DFT results

HSE06 predicts that TlV(SO₄)₂ (P3̄) has a calculated least direct gap of 3.44 eV and a calculated band gap with spin-orbit coupling of 3.28 eV.
HSE06 gives TiBr₃ (P1̄) a calculated band gap of 2.35 eV.
r2SCAN gives Mg₅Pt₆Zn (Immm) a reflectance (450 nm) of 58 %, a reflectance (550 nm) of 66 %, a reflectance (633 nm) of 68 % and a reflectance (650 nm) of 69 %.
r2SCAN predicts that Ti₂CoIrAs₂ (Pm) has a volume of 15.8 Å³/atom.